{"formula": "gas-phase abstraction from WO₂Cl₂ by CH₃ to form WO₂Cl and CH₃Cl", "xc": "transition-state theory with Eckart tunneling on ωB97M-V//ωB97X-D3(BJ)", "remark": "not checked against measurements; strong spin-orbit coupling is left out", "log10(k_∞/k_coll) at 100 °C": -13.0, "log10(k_∞/k_coll) at 200 °C": -11.0, "log10(k_∞/k_coll) at 300 °C": -9.7, "log10(k_∞/k_coll) at 400 °C": -8.8}